F on O's site in amorphous InGaZnO4 of low density (4.75 g/cm³) (at an O site originally bonded to Ga at 1.84 Å, Ga at 2.02 Å, In at 2.25 Å, Zn at 2.35 Å) was studied in r²SCAN (remark: a learned potential made the glass; not checked against measurements; one site in one model), where its reaction energy of filling the O vacancy (negative if favourable) (from ½F2, charge 0 when empty and +1 when filled, Fermi level at the conduction band minimum) equals -4.99 eV.